Calculated properties

## TiN(100) (clean surface), reaction Mo(CO)6 → Mo(CO)5* + CO* at a full inhibitor layer of methanesulfonic acid (bound by MeSO3H → CH3SO3* + ½ H2; 5.6 per nm²), 1.78 nm² periodic slab model
optB88-vdW//r2SCAN+rVV10 results
remark: not checked against measurements; from a constrained structure, not a true saddle; its electronic state is in doubt
ΔETS (vs. separated reactants): 6.65 eV
energy barrier with respect to the adsorbed state: 7.11 eV
TS energy on the inhibited surface relative to that on the uninhibited surface, each at its best site: 7.47 eV

## amorphous HfO2 with 6.7 OH/nm², bis(cyclopentadienyl)dihydridomolybdenum adsorbed, 1.19 nm² periodic slab model
r2SCAN+rVV10 results
remark: one patch of a glass that a learned potential made
difference in cell dipole moment, after minus before adsorption (positive if its positive end points outward): 0.38 e Å
adsorption-energy ZPE correction: 0.02 eV
entropy change upon adsorption within the harmonic approximation, T = 250 °C, p = 1 bar: -182 J/(mol K)

## amorphous MoO3 with 4.1 OH per nm² (a model of molybdenum's native oxide), H2 adsorbed on a full inhibitor layer of 3-hexyne (bound by hexyne + H* → C6H11*; 2.7 per nm²), 1.46 nm² cell, gas at 10 Pa
transition-state theory on r2SCAN+rVV10 results
remark: this method missed its lab check on layers' densities and losses; one patch of a glass that a learned potential made
log₁₀ of the equilibrium fractional surface coverage of the undissociated molecule at 250 °C, reactions excluded: -8.2

## pristine Ru(0001), reaction HfCp(NMe2)3 → C11H22HfN3* + H* (by C-H scission; HfCp(NMe2)3 = (cyclopentadienyl)tris(dimethylamido)hafnium) at a full inhibitor layer of 1-octanethiol (bound by OctSH → C8H17S* + ½ H2; 5.7 per nm²), less one molecule per cell,, 1.57 nm² periodic slab model
r2SCAN+rVV10 results
remark: not checked against measurements; from a constrained structure, not a true saddle; the inhibitors move aside, over an unknown barrier; the reference layer relaxed to a lower form
ΔETS (vs. separated reactants): 3.07 eV
energy barrier with respect to the adsorbed state: 3.67 eV
TS energy on the inhibited surface relative to that on the uninhibited surface, each at its best site: 6.12 eV

## pristine W(110), H2O adsorbed on a full inhibitor layer of butyltrihydroxysilane (bound by Si(nBu)(OH)3 → SiC4H11O3* + ½ H2; 5.4 per nm²), 1.48 nm² periodic slab model
r2SCAN+rVV10 results
remark: includes a rearrangement of the surface
nearest-neighbour distance from the molecule's O to surface W: 2.26 Å
nearest-neighbour distance from the molecule's H to surface O: 1.65 Å
nearest-neighbour distance from the molecule's O to surface H: 1.90 Å
largest O-H bond stretch on adsorption: 3 %
sum of the Bader net atomic charges over the adsorbed molecule: 0.01 e

## bare Cu(111) versus 4H-SiC(0001), with one OH on each top Si atom, initial uptake of methoxo(methyl)bis(methylcyclopentadienyl)hafnium with no inhibitor, precursor pressure of 10 Pa
transition-state theory on rev-vdW-DF2//r2SCAN+rVV10 (no better than guessing on published processes) results
remark: this method missed its lab check on sticking probabilities; first steps on ideal surfaces, not a film's selectivity; the limits are for a further step that takes 1 s or no time; this approach missed its lab check on selectivity; uptake on Cu(111) may be too high; uptake on hydroxylated SiC may be too low
lower-bound estimate of the decadic logarithm of the uptake-rate ratio of Cu(111) to hydroxylated SiC at 150 °C: 3.8
lower-bound estimate of the decadic logarithm of the uptake-rate ratio of Cu(111) to hydroxylated SiC at 250 °C: 3.3
lower-bound estimate of the decadic logarithm of the uptake-rate ratio of Cu(111) to hydroxylated SiC at 350 °C: 3.0
log₁₀ of uptake rate on Cu(111) over hydroxylated SiC (upper limit, 150 °C): 12.1
log₁₀ of uptake rate on Cu(111) over hydroxylated SiC (upper limit, 250 °C): 10.0
log₁₀ of uptake rate on Cu(111) over hydroxylated SiC (upper limit, 350 °C): 8.6

## pristine Cu(111), HfCl4 adsorbed on a full inhibitor layer of p-toluidine (bound by toluidine → C7H8N* + ½ H2; 4.0 per nm²), less one molecule per cell,, 1.48 nm² periodic slab model
r2SCAN+rVV10 results
remark: it binds more strongly between the inhibitors
d_min(Hf_molecule–C_inhibitor): 3.49 Å
height of the precursor Hf atom above the topmost heavy atom of the undisturbed layer: 0.2 Å
sum of the Bader net atomic charges over the adsorbed molecule: -0.03 e

## pristine Mo(110), reaction MoO2Cl2 → MoOCl2* + O* at a full inhibitor layer of 1-octanethiol (bound by OctSH → C8H17S* + ½ H2; 5.9 per nm²), less one molecule per cell,, 1.54 nm² periodic slab model
optB88-vdW//r2SCAN+rVV10 results
remark: not checked against measurements; its electronic state is in doubt; the inhibitors move aside, over an unknown barrier; the reference layer relaxed to a lower form; the top may be a constrained point on the way into the layer
ΔETS (vs. separated reactants): -0.27 eV
TS energy on the inhibited surface relative to that on the uninhibited surface, each at its best site: 4.36 eV

## methylated a-SiO2 (SiOCH model) with 2.8 Si-CH3 and 1.4 OH per nm², reaction O-H* + Co(iPr-amd)2 → O-Co(iPr-amd)* + HiPr-amd (Co(iPr-amd)2 = bis(N,N'-diisopropylacetamidinato)cobalt) at a full inhibitor layer of (dimethylamino)trimethylsilane (bound by SiMe3(NMe2) + H* → SiC3H9* + C2H7N; 0.7 per nm²), 1.45 nm² periodic slab model
r2SCAN+rVV10 results
remark: not checked against measurements; from a constrained structure, not a true saddle; one patch of a glass that a learned potential made; the slab may have a lower form
ΔETS (vs. separated reactants): -0.44 eV
energy barrier with respect to the adsorbed state: 0.39 eV
TS energy on the inhibited surface relative to that on the uninhibited surface, each at its best site: 0.47 eV

## pristine Co(0001), reaction Mo(cht)(CO)3 → Mo(cht)(CO)2* + CO* (Mo(cht)(CO)3 = tricarbonyl(cycloheptatriene)molybdenum), A = 0.84 nm², P = 10 Pa
transition-state theory on rev-vdW-DF2//r2SCAN+rVV10 results
remark: this method missed its lab check on sticking probabilities
log10 of the site-normalized net reaction rate in s⁻¹ at 150 °C, with competing channels neglected: 4.2
log10 of the site-normalized net reaction rate in s⁻¹ at 250 °C, with competing channels neglected: 4.1
log10 of the site-normalized net reaction rate in s⁻¹ at 350 °C, with competing channels neglected: 4.1
log10 of the site-normalized net reaction rate in s⁻¹ at 450 °C, with competing channels neglected: 4.1

## amorphous Si3N4 surface with 4.3 NH2 nm⁻² and 4.3 NH nm⁻², reaction [C2H3O2]* + MoCp2H2 → H* + [C2H3O2]MoH(C5H5)2 (MoCp2H2 = bis(cyclopentadienyl)dihydridomolybdenum) at a full inhibitor layer of acetic acid (bound by AcOH + NH2* → C2H3O2* + NH3; 4.3 per nm²), A = 1.16 nm², P = 10 Pa
transition-state theory on optB88-vdW//r2SCAN+rVV10 results
remark: not checked against measurements; its edge-sharing tetrahedra may be unusually reactive; one patch of a glass that a learned potential made; the slab has a lower form; with estimated vibrations
log10 of the site-normalized net reaction rate in s⁻¹ at 150 °C, with competing channels neglected: -27.5
log10 of the site-normalized net reaction rate in s⁻¹ at 250 °C, with competing channels neglected: -22.5
log10 of the site-normalized net reaction rate in s⁻¹ at 350 °C, with competing channels neglected: -19.2

## clean distorted cubic-phase TaN(100), aniline adsorbed, A = 1.54 nm², P = 10 Pa
transition-state theory on optB88-vdW//r2SCAN+rVV10 results
remark: not checked against measurements; a structure isn't fully relaxed; its electronic state is in doubt; the ideal slab's distortion is peculiar to this cell
log₁₀ of the equilibrium fractional surface coverage of the undissociated molecule at 250 °C, reactions excluded: 0.0

## Si(100)-(2×1), with one H on each dimer atom, carrying the product of Ru(dmbd)(CO)3 → Ru(dmbd)(CO)2* + CO, reaction Ru(dmbd)(CO)2* + H2 → Ru(dmbd)(CO)(H2)* + CO, A = 1.18 nm², P = 10 Pa
transition-state theory on r2SCAN+rVV10 results
remark: not checked against measurements; other bonds change too
log10 of the first-order pre-exponential factor for reaction of the adsorbed species in s⁻¹ at 250 °C: 12.1
lg(k/s⁻¹) for the reaction starting from the adsorbed state, 250 °C: -6.3

## hydroxylated m-ZrO2(-111) with 4.5 × 10¹⁴ bridging OH/cm², reaction C2H5O* + H2O → EtOH + OH* at a full inhibitor layer of ethanol (bound by EtOH + OH* → C2H5O* + H2O; 4.5 per nm²), 1.33 nm² periodic slab model
rev-vdW-DF2//r2SCAN+rVV10 results
remark: r2SCAN+rVV10 missed its lab check on layers' densities and losses; other bonds change too
energy of the separated products relative to the separated reactants: 0.26 eV
gaseous product desorption energy: 0.55 eV

## amorphous Al2O3 with 7.2 OH per nm², carrying the product of Ru(chd)(CO)3 → Ru(chd)(CO)2* + CO, reaction Ru(chd)(CO)2* + H2 → Ru(chd)(CO)2(H2) (which leaves the surface), 1.11 nm² cell
r2SCAN+rVV10 results
remark: one patch of a glass that a learned potential made; the saddle may be that of another motion; the slab has a lower form
Bader charge on the reacting O atom in the transition state: -1.40 e
Bader charge on the reacting Ru atom in the transition state: 0.76 e

## disordered RuO2 layer on Ru(0001), with 3.8 OH per nm² (a model of ruthenium's native oxide), reaction O-H* + Hf(NMe2)4 → O-Hf(NMe2)3* + HNMe2 (Hf(NMe2)4 = tetrakis(dimethylamido)hafnium) at a full inhibitor layer of acetylacetone (enol) (bound by Hacac + OH* → C5H7O2* + H2O; 2.5 per nm²), A = 1.57 nm², P = 10 Pa
transition-state theory on r2SCAN+rVV10 results
remark: not checked against measurements; an upper limit; assumes that the by-product leaves freely; its electronic state is in doubt; one patch of a glass that a learned potential made; the final products' energy is unknown; with estimated vibrations
log10 of the site-normalized net reaction rate in s⁻¹ at 150 °C, with competing channels neglected: 4.1
log10 of the site-normalized net reaction rate in s⁻¹ at 250 °C, with competing channels neglected: 4.1
log10 of the site-normalized net reaction rate in s⁻¹ at 350 °C, with competing channels neglected: 3.5

## bare CoSi2(111), ending in a Si-Co-Si trilayer, reaction Ru(tmm)(CO)3 → Ru(tmm)(CO)2* + CO* (with further changes of bonds; Ru(tmm)(CO)3 = tricarbonyl(trimethylenemethane)ruthenium), 1.10 nm² cell, gas at 10 Pa
transition-state theory on optB88-vdW//r2SCAN+rVV10 results
remark: r2SCAN+rVV10 missed its lab check on sticking probabilities; a higher saddle may lie on the way; a lower path may exist; a lower, reacted state exists; includes a rearrangement of the surface; other bonds change too; the adsorbed molecule has a nearly broken bond; the product can fall back, so it assumes a further step that takes 1 s
log10 of the site-normalized net reaction rate in s⁻¹ at 150 °C, with competing channels neglected: 0.8
log10 of the site-normalized net reaction rate in s⁻¹ at 250 °C, with competing channels neglected: 0.7
log10 of the site-normalized net reaction rate in s⁻¹ at 350 °C, with competing channels neglected: 0.7
log10 of the site-normalized net reaction rate in s⁻¹ at 450 °C, with competing channels neglected: 0.3

## hydroxylated hexagonal La2O3(0001), with 10.0 OH per nm², reaction Ru(dmbd)(CO)3 → Ru(dmbd)(CO)2* + CO (Ru(dmbd)(CO)3 = tricarbonyl(2,3-dimethylbutadiene)ruthenium), 1.20 nm² cell, gas at 10 Pa
transition-state theory on ωB97M-V//r2SCAN+rVV10 results
remark: r2SCAN+rVV10 missed its lab check on sticking probabilities; a lower path may exist; the slab has a lower form; the surface has many forms, and lower ones may exist
Arrhenius activation energy of the reaction from the adsorbed state at 250 °C: 1.56 eV
lg(k/s⁻¹) for the reaction starting from the adsorbed state, 250 °C: -2.5
log10 of the backward rate constant (s⁻¹) at 250 °C: 1.5
log10 of the reactive sticking probability at 250 °C: -13.2

## Ge(100)-(2×1):H with one H per dimer atom, SiHCl3 adsorbed, A = 1.28 nm², P = 10 Pa
transition-state theory on ωB97M-V//r2SCAN+rVV10 results
remark: not checked against measurements
log₁₀ of the equilibrium fractional surface coverage of the undissociated molecule at 250 °C, reactions excluded: -8.7